Simulation summary

gas-phase ion-pair formation e⁻ + 1,3-C4F6 → C2F3⁺ + C2F3⁻ + e⁻, parent molecule: hexafluoro-1,3-butadiene
functional: PBE0-D3(BJ)//ωB97X-D3(BJ)
remark: not checked against measurements; a ground state's spin is unsure
0 K thermochemical threshold energy: 13.03 eV

reaction 2 WO2Cl2(g) → W(s) + WOCl4(g) + 3/2 O2(g)
functional: RPBE//rev-vdW-DF2
remark: this method missed its lab check, putting depositions too far uphill
E_elec(products) − E_elec(reactants): 7.84 eV
Gibbs free energy of reaction at 200 °C and 1 bar partial pressure of each gas: 7.63 eV
Gibbs free energy of reaction at 300 °C and 1 bar partial pressure of each gas: 7.58 eV
Gibbs free energy of reaction at 400 °C and 1 bar partial pressure of each gas: 7.54 eV

H interstitial near the interfaces of Hf0.5Zr0.5O2 on SiO2 on Si(001), 6.5 Å into Si from interface 1, upper Si(001)/SiO2 interface, 2 Si bonds at q = +1, 1 Si bonds at q = -1
functional: hybrid DFT (HSE06)
remark: one site in one model; its depth differs with its charge; this method missed its lab check
+1/-1 trap level above the silicon valence band edge: 0.79 eV
trap level depth Ec − Et for the +1/-1 transition, relative to Ec of silicon: 0.34 eV
(+1/-1) charge transition level above the VBM of amorphous SiO2: 4.77 eV
(+1/-1) charge transition level below the CBM of amorphous SiO2: 2.70 eV
(+1/-1) charge transition level above the VBM of amorphous Hf0.5Zr0.5O2: 3.91 eV
(+1/-1) charge transition level below the CBM of amorphous Hf0.5Zr0.5O2: 1.40 eV

amorphous In-Zn-O with In:Zn = 1:3, O atom (bonded to 2 In and 2 Zn at 1.95 to 2.22 Å), defect-free quenched configuration #4
functional: r2SCAN with semicore states
remark: such values missed their lab check; a learned potential made the glass; the sign means little, as η is near 1
oxygen-17 quadrupolar coupling C_Q: -1.77 MHz

rock salt Al0.75Sc0.25N with B on 4.17% of the cation sites, stress-free, one quasi-random Al34Sc12B2N48 cell
functional: r2SCAN+rVV10
average AIM (Bader) charge of Al: 2.53 e
average AIM (Bader) charge of Sc: 1.89 e
average AIM (Bader) charge of B: 2.24 e
average AIM (Bader) charge of N: -2.36 e

SnCl4 on unpassivated NiSi(010) in Pnma notation (short axis = b), non-dissociative adsorption, θ = 0.89 nm⁻²
functional: rev-vdW-DF2
remark: may include a relaxation of the slab itself; partly dissociated, with a bond stretched by over 18%; the thin slab distorts; the surface is metastable, as it has a lower form; at best metastable, as a reacted form is lower in r2SCAN+rVV10
shortest adsorbate–surface Cl–Ni distance: 2.33 Å

P-site-doped InP (F-43m) with 7.3×10²⁰ C atoms per cm³ (3.7% of that sublattice), neutral dopant repeated periodically, cell clamped at the dopant-free r2SCAN+rVV10 lattice, SO coupling ignored
functional: LAK on r2SCAN geometries
remark: the same calculation in HSE06 missed its lab check
band-filling shift of the absorption edge for as many holes in the rigid bands of the dopant-free host: 0.347 eV
optical hole mass with EF shifted rigidly in the undoped host bands to give the same hole count: 0.555 mₑ
unscreened plasma energy of the undoped host in the rigid-band approximation at the same hole concentration: 1.34 eV

regular Si-N bond near the interface of Si3N4 on Si(001), 0.5 Å into the Si from interface 1, total charge 0, reaction: Si-N + H2O → Si-OH + H-N
functional: r2SCAN+rVV10 + transition-state theory with a kT/h prefactor
remark: one path at one site in one model; not checked against measurements
log10(k_reverse [s⁻¹]) at 125 °C, incl. ZPE: 5.2
log10(k_reverse [s⁻¹]) at 400 °C, incl. ZPE: 8.6

BH2Cl* → BH2* + Cl* on Mo(111)
functional: RPBE//rev-vdW-DF2
energy barrier for the surface reaction from the adsorbed initial state: 0.05 eV
ETS relative to the gas-phase reactant: -1.81 eV

amorphous InGaZnO4 of low density (5.24 g/cm³), Ga atom (bonded to 5 O; 3.09 Å from the defect) at interstitial H (charge -1; as H on metal; nearest metals Ga at 1.6 Å, In at 2.0 Å, Ga at 2.9 Å, Ga at 3.1 Å and Ga at 3.1 Å)
functional: DFT (r2SCAN)
remark: not checked against measurements; a learned potential made the glass; usually not the lowest form at this charge; without the cell's charged background, about 0.2 eV higher per unit of positive charge; with the core hole its sign may differ
ΔEB(Ga 1s, initial state) with respect to the pristine-film Ga average: 0.28 eV
initial-state contribution to the Ga 1s binding energy shift, referenced to the same atom with no defect present: -0.18 eV

slab model of the monoclinic HfO2 (-111) surface (P21/c, free-standing, 5 cation layers), peroxo groups on both surfaces from 1 additional O per 44 Å² on each
functional: r2SCAN+rVV10
remark: the same calculation in HSE06 missed its lab check; the k-mesh can miss a band edge
bulk-referenced ionization potential (average of the two surfaces): 7.47 eV

Si–N bond cleavage in Si(NH2)3-NHSiH3 (silicon nitride cluster model) via acid hydrolysis with aqueous H3O⁺, 3 extra explicit H2O, [etchant] = 1 M, associative pathway
functional: PBE0-D3(BJ)/SMD//B3LYP-D4
remark: this method missed its lab check
Gibbs energy of the seventh transition state relative to the separated reactants (Si-N breaks, 25 °C): -49.5 kJ/mol
relative Gibbs energy of the post-reaction complex (25 °C, separated reactants as zero): -113.7 kJ mol⁻¹

SiO2/Si(001) interface, O atom (bonded to 2 Si at 1.61 to 1.62 Å with an angle of 139°; 5.7 Å into the amorphous SiO2 from the interface) in a stack
functional: r2SCAN ΔSCF on HSE06 geometries
remark: atoms' shifts narrowly missed their lab check; one small model of the interface
O 1s XPS peak shift towards higher binding energy from the average position inside the amorphous SiO2: -0.03 eV

clean Si(001)-2×1 with −1.5% in-plane biaxial strain, reaction C (second layer) + Si (top layer) → C (top layer) + Si (second layer) (direct exchange between the top two layers; the two bonded atoms swap places directly, with no adatom or vacancy to help), 2.29 nm² slab cell
functional: r2SCAN+rVV10
remark: not checked against measurements; a bare dimer is flat rather than buckled in some state
activation energy: 2.19 eV
reverse activation barrier Ea(rev): 2.50 eV

CC(O)CHCO* dissociation into CHC(C)O* and CO* on Rh(211)
functional: RPBE//rev-vdW-DF2
energy barrier for the surface reaction from the adsorbed initial state: 0.19 eV

diffusion of the Sc vacancy along the coincidence interface of Al3Sc(111) with Si-terminated 3C-SiC(111), 4:13 supercell match, relative rotation 13.9°, with the strain (4.1% and 4.1%) applied to SiC
functional: DFT (r2SCAN)
remark: this method missed its lab check; an idealized interface
segregation energy relative to the same defect in bulk Al3Sc (negative = favourable): -0.58 eV

decomposition of adsorbed TiI4 to adsorbed TiI3 and adsorbed I on silicon-terminated TiSi(210) (indexed with b < c < a)
functional: r2SCAN+rVV10//rev-vdW-DF2
remark: this method puts whole depositions too far uphill
ΔE_rxn (species adsorbed separately): -0.25 eV

zinc-blende InP (F-43m), interstitial Ni, neutral
functional: DFT (PBEsol)
on-site force constant of Ni along the softest direction: 2.1 eV/Å²
on-site force constant of Ni along the intermediate principal axis: 2.7 eV/Å²
Ni self-force constant along the stiffest principal axis: 2.7 eV/Å²

β-silicon nitride, Zn_Si, charge -1, spin 1/2, about Cs symmetry, nucleus: Si with 4 N at 1.73 to 1.74 Å, 3.34 Å from the atom with the most spin, mean of 2 alike
functional: PBEsol on HSE06 geometries
atomic spin population (Voronoi partitioning): 0.001 electrons

gas-phase dissociative ionization e⁻ + Mg(NMe2)2 → Mg(NMe2)⁺ + NMe2 + 2 e⁻
functional: ωB97M-V//ωB97X-D3(BJ)
remark: not checked against measurements; a ground state's spin is unsure
0 K thermochemical threshold energy: 9.75 eV

α-cristobalite SiO2(101) surface with 4.9 single silanol groups per nm², band of the rock of CH3 bonded to C (mixed with the C-C stretch of CH2 bonded to C and Si; skeletal bend at Si bonded to C, two Cl and O; the lower in wavenumber of 2 such; one mode per cell) at the reacting site after the step O-H* + Si(nPr)Cl3 → O-Si(nPr)Cl2* + HCl, lateral cell size 1.6 nm²
functional: DFT (PBEsol)
remark: not checked against measurements; the product may have lower forms; rough, from few k-points
infrared band strength per cell, summed over the two in-plane axes: 2.9 km/mol

3-atom W cluster on clean Ge(100), p(2×2) asymmetric-dimer reconstruction, putative ground state, reactive adsorption included
functional: DFT (PBEsol)
remark: the same calculation in r2SCAN+rVV10 missed its lab check; may include a change of the surface itself; an atom lies within the surface; it reacts with the surface, and a lower structure may well be missing
−E_form per atom of the adsorbed cluster, relative to isolated adatoms (positive = stable): 0.95 eV
formation energy per atom relative to the bulk metal: 1.65 eV
cohesive energy per atom of the adsorbed cluster, including its bonding to the surface, vs. free atoms (positive = bound): 7.50 eV

the reaction Mo((CH3)3CNH)((CH3)3CN)(NH)* + H* → Mo((CH3)3CN)(NH)* + (CH3)3CNH2* on Mo/N-terminated β-Mo2N(001)
functional: harmonic transition-state theory on rev-vdW-DF2
remark: this method missed its lab check on barriers
log10 k_fwd (s⁻¹ per site, unit coverages) at 200 °C: -6.3
log10 k_fwd (s⁻¹ per site, unit coverages) at 300 °C: -2.9
log10 k_fwd (s⁻¹ per site, unit coverages) at 400 °C: -0.5

SiH3I* ⟶ SiH2I* + H* dissociation on the mixed Ru/Si-terminated (110) facet of RuSi (CsCl type)
functional: optB88-vdW//rev-vdW-DF2
remark: not checked against measurements; a pose with a barely broken bond is lower
ΔE_rxn (species adsorbed separately): -0.20 eV